Computed values

Task: estimate the HSE06 hybrid DFT result for rhombohedral ZnScGaO4 [R3m].
Answer: calculated smallest direct band-gap energy E_g,dir 4.25 eV

Task: estimate the HSE06 hybrid DFT result for triclinic KCuP2S6 [P1].
Answer: calculated smallest direct band-gap energy E_g,dir 2.89 eV

Task: estimate the HSE06+D3 result for monoclinic TlAsO2 [Cc].
Answer: calculated smallest direct band-gap energy E_g,dir 3.40 eV, density ρ 7.11 g/cc and energy above the lowest-energy combination of other phases 2 meV/atom

Q: What does HSE06 hybrid DFT give for monoclinic CoAuSe2Br4 [C2/c]?
A: The calculated smallest direct band-gap energy E_g,dir is 1.66 eV.

Q: What does HSEsol give for BaPtF6 [R-3]?
A: The calculated smallest direct band-gap energy E_g,dir is 5.07 eV, the density ρ is 6.62 g/cc and the energy above the lowest-energy combination of other phases is -206 meV/atom.

Task: estimate the r2SCAN+U result for tetragonal CrPO4 [I41md].
Answer: calculated smallest direct band-gap energy E_g,dir 2.98 eV

Task: estimate the r2SCAN+U result for rhombohedral AlVO3 [R3c].
Answer: calculated smallest direct band-gap energy E_g,dir 1.42 eV

Task: estimate the HSE06 hybrid DFT result for orthorhombic Ac2MgSe4 [Pnma].
Answer: calculated smallest direct band-gap energy E_g,dir 3.52 eV, density ρ 5.44 g/cc and energy above the lowest-energy combination of other phases 50 meV/atom

Task: estimate the r2SCAN+U result for monoclinic Na2CuFeO4 [C2/m].
Answer: calculated smallest direct band-gap energy E_g,dir 0.94 eV

Q: What does HSE06 hybrid DFT give for rhombohedral NiCrO3 [R-3]?
A: The calculated smallest direct band-gap energy E_g,dir is 2.05 eV.

Task: estimate the HSE06 hybrid DFT result for tetragonal Li3SbS4 [I-42m].
Answer: calculated smallest direct band-gap energy E_g,dir 3.37 eV

Q: What does r2SCAN+rVV10 give for orthorhombic TlCdICl2 [Imma]?
A: The calculated smallest direct band-gap energy E_g,dir is 2.20 eV.

Task: estimate the HSE06 hybrid DFT result for cubic PtO2 [Fd-3m].
Answer: calculated smallest direct band-gap energy E_g,dir 3.59 eV and density ρ 9.16 g/cc
In the lab, PtO2 (P-3m1) shows a density of 10.2 g/cm³.

Task: estimate the HSEsol result for monoclinic CaCd2AsP [P2/m].
Answer: calculated smallest direct band-gap energy E_g,dir 1.27 eV, density ρ 5.44 g/cc and energy above the lowest-energy combination of other phases 4 meV/atom

Q: What does r2SCAN+U give for trigonal Cs2Os2Mo6O27 [P-3]?
A: The calculated smallest direct band-gap energy E_g,dir is 2.55 eV.

Task: estimate the HSE06 hybrid DFT result for tetragonal LaTaO4 [I41/a].
Answer: calculated smallest direct band-gap energy E_g,dir 6.56 eV, density ρ 7.53 g/cc and energy above the lowest-energy combination of other phases 15 meV/atom